First-principles data

Rh₂CrIn (Fm-3m, no. 225) / r2SCAN meta-GGA / volume 15 Å³ per atom
BaGaAlO₄ (C2, no. 5) / r2SCAN meta-GGA / volume 15 Å³ per atom
Ca₃Cu₄Sn₄ (Immm, no. 71) / r2SCAN meta-GGA / volume 21 Å³ per atom
Y4Se5S (C2/m) / r²SCAN+rVV10 / volume 28 Å³ per atom